First-principles data

At the PBEsol level, the Pu(U) defect in UH2O4 (Cmce) (1 out of 8) shows a unit-cell parameter a of 4.191 angstrom, a length of lattice vector b of 10.16 angstrom, a unit-cell parameter c of 6.798 angstrom, a mean dopant-site bond length (CN = 2) of 1.758 angstrom and a relative variation of the volume per atom of -0.066 %.
At the r2SCAN level, Si substituting for Ge in Sc8Ge3BiTe4 (R-3m) (1 in 6) shows a unit-cell parameter a of 8.139 angstrom, a unit-cell parameter c of 20.20 angstrom, a mean dopant-site bond length (CN = 6) of 2.739 angstrom and a relative variation of the volume per atom of -0.092 %.
At the HSE06 level, Co substituting for Ta in fergusonite lutetium tantalate (C2/c) (site fraction 1/4) shows a unit-cell parameter a of 6.769 angstrom, a length of lattice vector b of 10.81 angstrom, a unit-cell parameter c of 4.956 angstrom, a mean dopant-site bond length (CN = 4) of 1.794 angstrom and a relative variation of the volume per atom of -2.079 %.
According to r2SCAN, Au substituting for Mg in Mg2Pd8Zn (P4/mmm) (25% Au) has a unit-cell parameter a of 3.942 angstrom, a unit-cell parameter c of 11.03 angstrom, a mean dopant-site bond length (CN = 12) of 2.801 angstrom and a relative variation of the volume per atom of 0.364 %.